Calculated properties

Compound & Space group & Case & Theory & Remark & Result \\
\hline
Mg3BN3 & P63/mmc & Ta substituting for Mg (3-fold site), 1 in 24 & hybrid DFT (HSE06) & doubtful: the moment doesn't fit the electron count, so bands are partly filled on this k-mesh & calculated widest band gap in the vicinity of the Fermi level 1.902 eV; calculated highest occupied to lowest unoccupied eigenvalue gap 0.000 eV; net spin magnetisation per cell 2 μ_B; highest spin moment of any atom 0.735 μ_B \\
Sr6PdZn & P-31c & Ni substituting for Pd, 1 in 4 & DFT-PBEsol & - & DOS within ~0.4 eV of E$_{F}$ 0.921 states/eV per atom \\
Sc3RhAu2 & P4/mmm & (101) surface, 9.4 Å film & DFT (r2SCAN) & - & workfunction 3.5 eV \\
MgCd2S2Te & P3m1 & I substituting for S (next to 1 Cd and 3 Mg), 1 in 18 & TASK & - & calculated widest band gap in the vicinity of the Fermi level 1.561 eV; calculated highest occupied to lowest unoccupied eigenvalue gap 0.000 eV \\
TiNbMo$_{2}$ & Fm-3m, No. 225 & neutral Mo-on-Nb antisite defect, 32-atom supercell & SG4 & - & DOS within ~0.4 eV of E$_{F}$ 1.146 states/eV per atom \\
V$_{2}$CuGa & P2$_{1}$/m, No. 11 & - & r2SCAN+rVV10 & - & DOS within ~0.2 eV of E$_{F}$ 0.547 states/eV per atom \\
Bi4Si3O12 & I-43d & Cd substituting for Bi, 1 in 8 & DFT (LDA) & doubtful: the moment doesn't fit the electron count, so bands are partly filled on this k-mesh & net spin magnetisation per cell 0.600 μ_B; highest spin moment of any atom 0.033 μ_B \\
AgPbAsS3 & P21/c & P substituting for S (3-fold site), 1 in 12 & hybrid DFT (HSE06) & - & calculated widest band gap in the vicinity of the Fermi level 1.287 eV; calculated highest occupied to lowest unoccupied eigenvalue gap 0.000 eV \\
Ag5Al7 & Cmmm & Sn substituting for Al (next to 7 Ag and 5 Al), 7.14% Sn & hybrid DFT (HSE06) & - & DOS within ~0.4 eV of E$_{F}$ 0.283 states/eV per atom \\
YNiIn2 & Cmcm & - & DFT-PBEsol & - & DOS within ~0.2 eV of E$_{F}$ 0.482 states/eV per atom \\
Hf$_{3}$TaMn$_{4}$ & P4/mmm, No. 123 & - & DFT (LDA) & doubtful & magnetic moment 0.0 μ_B/atom \\
RhPtNiAl$_{3}$ & P4mm, No. 99 & Ga atom occupying an Al lattice site (next to 6 Al, 4 Pt and 4 Rh), 1-in-12 replacement & DFT (r2SCAN) & - & lattice constant a 2.926 Å; c lattice constant 9.230 Å; mean dopant-site bond length (CN = 14) 2.793 Å; relative change in mean atomic volume 0.231 % \\
Y$_{5}$Te & P4/mmm, No. 123 & - & HISS & - & DOS within ~0.2 eV of E$_{F}$ 1.341 states/eV per atom \\
VMn$_{2}$As & Fm-3m, No. 225 & - & PET-OMat-S (machine-learned potential) & - & wavenumber of the lowest-lying optical phonon at the Brillouin zone centre (negative if imaginary) 167.4 cm-1 \\
Ti$_{4}$CrCN$_{4}$ & C2/m, No. 12 & neutral missing Ti atom (next to 1 C and 5 N), 30-atom supercell & DFT (r2SCAN) & not the ground state; doubtful: the average over energy may be far from the value at the Fermi level itself, and can even change the other way & DOS within ~0.4 eV of E$_{F}$ 0.270 states/eV per atom \\
LaAg$_{2}$Sn$_{2}$ & P4/nmm, No. 129 & - & BEEF-vdW & - & DOS within ~0.4 eV of E$_{F}$ 0.450 states/eV per atom \\
Cd4MgZn3S2Te6 & Cm & - & DFT (r2SCAN) & - & electron effective mass 0.15 m_e \\
Zr3N2 & Immm & - & DFT-PBEsol & - & Debye temperature from elastic wave velocities 546.3 K \\
Ni$_{2}$AuIn (100) & I-4m2, No. 119 & film thickness 7.6 Å & hybrid DFT (HSE06) & - & workfunction 4.4 eV \\
Ni$_{6}$BSn$_{2}$ (111) & Fm-3m, No. 225 & film thickness 8.7 Å & PBEsol+DMFT & - & calculated energy gap 0.0 eV \\
CrRuIrGa & F-43m, No. 216 & - & DFT (r2SCAN) & not the ground state & bulk modulus K 251 GPa \\
Ir$_{3}$NiSi$_{2}$ & P-4m2, No. 115 & neutral missing Ni atom, 24-atom cell, chemical potentials of the pure elements & DFT (LDA) & doubtful: it includes the strain energy of another functional's geometry & formation energy 1.9 eV \\
Pb$_{3}$SnTe$_{4}$ & R-3m, No. 166 & I atom occupying a Te lattice site (next to 3 Pb and 3 Sn), 1-in-16 replacement & DFT-PBEsol & - & calculated widest band gap in the vicinity of the Fermi level 0.267 eV; calculated highest occupied to lowest unoccupied eigenvalue gap 0.000 eV \\
Ag$_{5}$Cu$_{2}$Au & Pmm2, No. 25 & - & DFT (r2SCAN) & - & calculated density 11.28 g cm⁻³; mean nearest-neighbour (NN) spacing 2.723 Å; lattice constant a 2.915 Å; cell length b 5.821 Å; c lattice constant 7.493 Å; mean Cu–neighbor distance (11 nearest neighbors) 2.738 Å \\
scandium digermanide (ScGe$_{2}$) & P2$_{1}$/m, No. 11 & - & DFT (r2SCAN) & - & Debye temperature from elastic wave velocities 394.9 K \\
Hf5Ge3 & P63/mcm & W substituting for Hf (8-fold site), 1 in 20 & PET-OMat-S (machine-learned potential) & - & ΔE$_{sub}$ 0.9 eV \\
MgZn$_{2}$SSe$_{2}$ (100) & I-4m2, No. 119 & film thickness 7.9 Å & DFT (LDA) & doubtful: it includes the strain energy of another functional's geometry & specific surface energy 0.5 J/m2 \\
Sc$_{2}$SnN (11-20) & R-3m, No. 166 & film thickness 4.9 Å & hybrid DFT (HSE06) & doubtful: it includes the strain energy of another functional's geometry & specific surface energy 1.5 J/m2 \\
Lu$_{2}$AlGaC$_{2}$ & Pm, No. 6 & - & hybrid DFT (HSE06) & - & calculated energy gap 0.0 eV \\
TaNb$_{4}$TiC$_{3}$ & Cm, No. 8 & neutral missing Ta atom, 36-atom supercell & DFT (r2SCAN) & - & average nearest-neighbor outward relaxation at the defect site 0.061 Å; maximum displacement of a host atom from its unrelaxed position 0.092 Å \\
Ta$_{2}$Fe$_{3}$Ga & P6$_{3}$/mmc, No. 194 & Al atom occupying a Ga lattice site, 1-in-6 replacement & PBEsol+DMFT & - & largest local d moment surviving at long times in the paramagnet 1.061 μ_B; maximum instantaneous local moment of a d shell 2.024 μ_B \\
TiPdAu$_{2}$ (100) & Pmmn, No. 59 & film thickness 4.7 Å & DFT-PBEsol & - & calculated energy gap 0.0 eV \\